{"compound": "gas-phase reaction e + InHCl₂ → InHCl + Cl⁺ + 2e", "method": "CCSD(T)//ωB97X-D3(BJ)", "remark": "not checked against measurements", "thermochemical threshold energy at 0 K [eV]": 16.82}
{"compound": "the gas-phase dissociative ionization e⁻ + ZrS → Zr + S⁺ + 2 e⁻", "method": "CCSD(T)//ωB97X-D3(BJ)", "remark": "not checked against measurements; some of this molecule's thresholds have a large triples correction; a ground state's spin is unsure; an atom's spin-orbit lowering may be too small", "thermochemical threshold energy at 0 K [eV]": 15.81}
{"compound": "the gas-phase dissociative ionization e⁻ + SiMeBr3 → SiBr3⁺ + CH3 + 2 e⁻", "method": "B2GP-PLYP-D3(BJ)//ωB97X-D3(BJ)", "remark": "not checked against measurements", "thermochemical threshold energy at 0 K [eV]": 11.32}
{"compound": "gas-phase dissociative electron attachment e⁻ + Ti(OMe)4(OH2) → Ti(OMe)4⁻ + H2O", "method": "r2SCAN-D4//ωB97X-D3(BJ)", "remark": "not checked against measurements", "thermochemical threshold energy at 0 K [eV]": 0.31}
{"compound": "reaction SiFClI₂(g) + e⁻ → SiFI₂⁺(g) + Cl(g) + 2e⁻", "method": "CCSD(T)//ωB97X-D3(BJ)", "remark": "not checked against measurements", "thermochemical threshold energy at 0 K [eV]": 12.04}
{"compound": "gas-phase ion-pair formation e⁻ + SiH3(NEt2) → SiH2(NEt2)⁺ + H⁻ + e⁻", "method": "B2GP-PLYP-D3(BJ)//ωB97X-D3(BJ)", "remark": "not checked against measurements", "thermochemical threshold energy at 0 K [eV]": 9.21}
{"compound": "gas-phase dissociative ionization e⁻ + ReO3Me → ReO2Me⁺ + O + 2 e⁻", "method": "PBE0-D3(BJ)//ωB97X-D3(BJ)", "remark": "not checked against measurements", "thermochemical threshold energy at 0 K [eV]": 15.38}
{"compound": "gas-phase ion-pair formation e⁻ + Ta(NtBu) → Ta⁻ + NtBu⁺ (rearranged) + e⁻", "method": "CCSD(T)//ωB97X-D3(BJ)", "remark": "not checked against measurements; an atom's spin-orbit lowering may be too small", "thermochemical threshold energy at 0 K [eV]": 12.08}
{"compound": "gas-phase reaction e + RhCl₂(OH) → RhCl(OH) + Cl⁺ + 2e", "method": "r2SCAN-D4//ωB97X-D3(BJ)", "remark": "not checked against measurements; a ground state's spin is unsure", "thermochemical threshold energy at 0 K [eV]": 15.73}
{"compound": "reaction IrBr(CO)(g) + e⁻ → Ir(CO)⁺(g) + Br(g) + 2e⁻", "method": "CCSD(T)//ωB97X-D3(BJ)", "remark": "not checked against measurements", "thermochemical threshold energy at 0 K [eV]": 11.44}
{"compound": "the gas-phase dissociative ionization e⁻ + Te(OH)(OMe) → Te(OH) + OCH3⁺ (rearranged) + 2 e⁻", "method": "CCSD(T)//ωB97X-D3(BJ)", "remark": "not checked against measurements", "thermochemical threshold energy at 0 K [eV]": 9.59}
{"compound": "gas-phase dissociative ionization e⁻ + IrMe(CO)2 → Ir(CO)2 + CH3⁺ + 2 e⁻", "method": "CCSD(T)//ωB97X-D3(BJ)", "remark": "not checked against measurements", "thermochemical threshold energy at 0 K [eV]": 12.17}
{"compound": "electron-impact ion-pair formation from gas-phase GeClBr₂ giving GeClBr⁺ and Br⁻", "method": "r2SCAN-D4//ωB97X-D3(BJ)", "remark": "not checked against measurements", "thermochemical threshold energy at 0 K [eV]": 8.07}
{"compound": "ionizing electron–GaF(OH) collision in the gas phase that yields the GaF cation, a neutral OH fragment and 2 free electrons", "method": "ωB97M-V//ωB97X-D3(BJ)", "remark": "not checked against measurements", "thermochemical threshold energy at 0 K [eV]": 12.43}
{"compound": "gas-phase dissociative electron attachment e⁻ + MoCp(CO) → Mo(CO)⁻ + Cp", "method": "PBE0-D3(BJ)//ωB97X-D3(BJ)", "remark": "not checked against measurements; a ground state's spin is unsure", "thermochemical threshold energy at 0 K [eV]": 3.24}
{"compound": "the gas-phase dissociative electron attachment e⁻ + RhH(OAc)2 → RhH(OAc) + OAc⁻", "method": "ωB97M-V//ωB97X-D3(BJ)", "remark": "not checked against measurements", "thermochemical threshold energy at 0 K [eV]": 0.89}